Simulation summary

Within HSE06 hybrid DFT, 2H-lead diiodide [P-3m1] is found to have a computed minimum vertical gap between the valence and conduction bands of 2.93 eV and a computed energy gap including spin-orbit interaction of 2.04 eV. In experiments on it, the band gap is 2.32 eV (298 K, direct) and the band gap is 2.3 eV (hexagonal, 300 K, direct).

MnV2O5 [Cmcm] was studied in HSE06 hybrid DFT, where its computed minimum vertical gap between the valence and conduction bands equals 3.60 eV, its mass density equals 3.73 g/cm^3 and its E_compound − E_competing phases equals -26 meV atom⁻¹.

Cu2HgSnTe2Se2 [C2] was studied in HSE06 hybrid DFT, where its computed minimum vertical gap between the valence and conduction bands equals 0.36 eV and its computed energy gap including spin-orbit interaction equals 0.23 eV.

LiCl·H2O [Cmcm] was studied in HSE06 hybrid DFT, where its computed minimum vertical gap between the valence and conduction bands equals 7.04 eV.